H-covered Si(001)-2×1 with rebonded SB steps, reaction BH3(g) + H* → BH2* + H2(g) (exchange with a surface group; the two bonds swap partners) at a surface Si atom that is rebonded to a step, 4.73 nm² cell; r2SCAN+rVV10 (remark: other bonds change too); zero-point correction to the reaction energy (from the separated reactants to the separated products) -0.08 eV
otherwise H-passivated Si(111) surface, reaction CH3* + H* → CH4(g) (recombinative desorption) at two neighbouring top atoms (Si-CH3 and Ge-H), 1.15 nm² supercell; r2SCAN+rVV10 (remark: a state with two lone dangling bonds may have a lower, spin-polarized form); zero-point correction to the reaction energy (to the separated products) 0.01 eV